compound, case, method, remark, result
Si(110) slab with H atoms on the remaining surface sites, "band of the Si-H stretch of SiH bonded to three Si (3 modes per cell) at the reacting site before the step Cl* + H* → HCl(g) (at two bonded surface atoms (Si-Cl and Si-H)), cell covering 1.3 square nanometres", rev-vdW-DF2, -, mean length of the stretching bonds 1.504 Å
α-cristobalite SiO2(101) with 4.9 NH2 per nm², "band of the symmetric C-H stretch of CH3 bonded to Si (3 modes per cell) at the reacting site after the step N-H* + SiMe3(NMe2) → N-SiMe3* + HNMe2, 1.6 nm² cell", GGA-PBEsol, one of several forms of this termination; the product may have lower forms, mean length of the stretching bonds 1.104 Å
"NH₂/NH-terminated β-Si₃N₄(0001) (6.0 NH₂ nm⁻², 6.0 NH nm⁻²)", "band of the antisymmetric C-H stretch of CH3 bonded to N (the 2nd highest in wavenumber of 3 such; one mode per cell) at the reacting site after the step N-H* + HfCp(NMe2)3 → N-Hf(C5H5)(NMe2)2* + HNMe2, cell covering 1.5 square nanometres", r2SCAN+rVV10, the product may have lower forms, mean length of the stretching bonds 1.095 Å; Cartesian force constant between the bond's two atoms (along the bond) 29.0 eV/Å²
a-Al₂O₃ (7.2 F/nm²), "band of the antisymmetric Al-F stretch of F bonded to two Al (mixed with the motion of the slab's own bonds; one mode per cell), cell covering 1.1 square nanometres", GGA-PBEsol, "one small patch, and a learned potential made the glass", mean length of the stretching bonds 1.793 Å